Calculated properties

Within MACE-MPA-0 (machine-learned potential), YCo2Ga2 [#139] is found to have a C44 of 42.63 GPa, a Poisson's ratio from the Hill-averaged bulk and shear moduli of 0.327, a polycrystalline longitudinal sound velocity of 4.643 km s⁻¹, a polycrystalline transverse sound velocity of 2.354 km s⁻¹ and a θD from the mean sound velocity of 309.3 K.
Be substituting for Mg (4-fold site) in Mg3BN3 [P4/mmm] (1 in 12) was studied in DFT-r2SCAN, where its substitutional energy equals 0.9 eV.
Within MS-B86bl, the (11-20) surface of Sc2GeTe [R3m] (7.9 Å film) is found to have an electron work function of 3.8 eV.
Within DFT-HSE06, a (001)-oriented BaIr4Si4 surface [#87] (film 4.1 angstroms in thickness) is found to have an electron work function of 4.2 eV.
Within rVV10, the neutral S vacancy (site 2 of 3) in ordered HfS1.5Se0.5 [#11] (relative to the pure elements, supercell of 24 atoms) (remark: doubtful) is found to have an energy of formation of 4.3 eV.
Within DFT-PBEsol, the neutral Sn vacancy in Sn2Si5CGe6 [#1] (relative to the pure elements, supercell of 42 atoms) (remark: doubtful) is found to have an energy of formation of 2.8 eV.
Within DFT-HSE06, Cs3BP2 [#15] is found to have a calculated largest energy gap near the Fermi level of 2.409 eV and a calculated energy gap between occupied and unoccupied states of 2.409 eV.
Within PET-MAD-S 1.6 (machine-learned potential), the neutral Mo vacancy (next to 8 Mo) in ordered W0.375Mo0.625 [#229] (32-atom cell, W-rich growth conditions) is found to have an energy of formation of 2.6 eV.
Within HSEsol, a (101)-oriented Ta5Mo2 surface [#139] (film 9.6 angstroms in thickness) is found to have an electronic density of states near the Fermi level (within about 0.2 eV) of 0.607 states/eV per atom.
A W-on-vanadium substitution in a sheet of PtV2S6 (on 1 of 6 sublattice sites) was studied in DFT-HSE06, where its electronic density of states near the Fermi level (within about 0.4 eV) equals 0.149 states/eV per atom.
ZnGeWO6 [#163] was studied in DFT-PBEsol (remark: doubtful), where its mh* (harmonic average over directions) equals 1.008 mₑ.
Within DFT (LDA), Pd substituting for Si (site 2 of 2) in SiSe2 [P21/c] (1 in 8) (remark: doubtful: it includes the strain energy of another functional's geometry) is found to have a substitutional energy of 2.0 eV.
Within DFT-r2SCAN, a (110)-oriented fluorite neptunia surface (film 9.4 angstroms in thickness) is found to have a VBM depth below vacuum of 2.9 eV.
A Sb-on-As substitution in ordered ZnSiP1.5As0.5 [#5] (on 1 of 4 sublattice sites) was studied in HLE16, where its calculated largest energy gap near the Fermi level equals 2.013 eV and its calculated energy gap between occupied and unoccupied states equals 2.013 eV.
Ti substituting for Ga in zinc-blende GaAs [F-43m] (1 in 16) was studied in DFT (LDA), where its net spin magnetisation per cell equals 0.926 Bohr magnetons and its largest on-site spin moment equals 0.603 Bohr magnetons.
Zr2TaSe2S3Te [#8] was studied in HSE06+D3(BJ), where its formation energy from the elements equals -1.4 eV atom⁻¹.